Simulation summary

1. hexagonal tungsten monocarbide (No. 187), Au incorporated on the W sublattice (Au_W), 1/18 substitution: HSE06 substitution energy 6.44 eV
2. aluminium diboride (AlB₂) (No. 191), Mo incorporated on the Al sublattice (Mo_Al), 1/24 substitution: optPBE-vdW (remark: doubtful) substitution energy -0.83 eV
3. Zr3IrRhAuZn3 (P3), Cd substituting for Zn, 1 in 9: rVV10 (remark: doubtful: it includes the strain energy of another functional's geometry) substitution energy 0.55 eV
4. cubic SrTiO3 (Pm-3m), W substituting for Ti, 1 in 8: WC (remark: doubtful: it includes the strain energy of another functional's geometry) substitution energy 3.54 eV
5. chalcopyrite zinc tin diarsenide, S incorporated on the As sublattice (S_As), 1/16 substitution: HSE06 (remark: doubtful: it includes the strain energy of another functional's geometry) substitution energy 0.48 eV
6. ZrSc₃Ge₂C₂ (No. 156), Ti incorporated on the Sc sublattice (Ti_Sc) (site 1 of 3), 1/12 substitution: optB88-vdW (remark: doubtful: it includes the strain energy of another functional's geometry) substitution energy -0.06 eV
7. half-Heusler RuVSb, Mn incorporated on the Ru sublattice (Mn_Ru), 1/8 substitution: SCAN (remark: doubtful: it includes the strain energy of another functional's geometry) substitution energy 1.08 eV
8. ferrous dititanate (FeTi₂O₅) (No. 2), S incorporated on the O sublattice (S_O) (next to 2 Fe and 2 Ti), 1/20 substitution: r²SCAN substitution energy 3.76 eV
9. Al₃Ga₅As₇Sb (No. 6), Sn incorporated on the Al sublattice (Sn_Al) (site 1 of 3), 1/6 substitution: PET-MAD-S 1.6 (machine-learned potential) substitution energy 1.28 eV
10. Y3ZnAl2 (P4/mmm), Ga substituting for Al, 1 in 8: r²SCAN substitution energy -0.37 eV
11. magnesium dicarbide (MgC₂) (No. 136), Ba incorporated on the Mg sublattice (Ba_Mg), 1/8 substitution: SevenNet-l3i5 (machine-learned potential) substitution energy 0.69 eV
12. NaYP2O7 (P21), Sb substituting for P (site 1 of 2), 1 in 8: MACE-MPA-0 (machine-learned potential) substitution energy 4.86 eV
13. Pt2SSe2Te (Pm), P substituting for Te (site 2 of 2), 1 in 4: r²SCAN (remark: doubtful: it includes the strain energy of another functional's geometry) substitution energy 0.32 eV
14. InGa5As6 (P-4m2), Zn substituting for Ga (site 3 of 3), 1 in 20: r2SCAN+D3(BJ)-ATM (remark: doubtful: it includes the strain energy of another functional's geometry) substitution energy 0.70 eV
15. GaIn₃As₄ (No. 38), Cd incorporated on the In sublattice (Cd_In) (site 2 of 4), 1/12 substitution: SevenNet-0 (machine-learned potential) substitution energy 0.12 eV
16. Ga₃Ir₄ScLa₂ (No. 21), Sr incorporated on the La sublattice (Sr_La), 1/6 substitution: HSE06 substitution energy 1.09 eV
17. L12 Pd₃Fe, Mo incorporated on the Fe sublattice (Mo_Fe), 1/8 substitution: r²SCAN substitution energy 0.45 eV
18. MoTa₂ (No. 12), W incorporated on the Mo sublattice (W_Mo), 1/12 substitution: OFR2 (remark: doubtful: it includes the strain energy of another functional's geometry) substitution energy 0.17 eV
19. In6PAsSb4 (P1), Sn substituting for Sb (site 3 of 4), 1 in 8: HSE06 (remark: doubtful: it includes the strain energy of another functional's geometry) substitution energy 1.04 eV
20. TaLaBa₂O₆ (No. 148), Lu incorporated on the Ta sublattice (Lu_Ta), 1/4 substitution: optB86b-vdW (remark: doubtful: it includes the strain energy of another functional's geometry) substitution energy 3.92 eV
21. Hg₃Cd₄SeTe₆ (No. 1), As incorporated on the Te sublattice (As_Te) (site 3 of 6), 1/12 substitution: SevenNet-l3i5+D3(BJ) (machine-learned potential) substitution energy 0.77 eV
22. HfCo₂Si₂ (No. 139), Mn incorporated on the Co sublattice (Mn_Co), 1/10 substitution: MACE-MPA-0 (machine-learned potential) substitution energy 0.67 eV
23. rock-salt magnesium selenide, Si incorporated on the Se sublattice (Si_Se), 1/27 substitution: PBEsol (remark: doubtful) substitution energy 4.74 eV
24. NbTa₅As₃P₃ (No. 156), S incorporated on the P sublattice (S_P) (site 1 of 3), 1/9 substitution: TM (remark: doubtful: it includes the strain energy of another functional's geometry) substitution energy -0.10 eV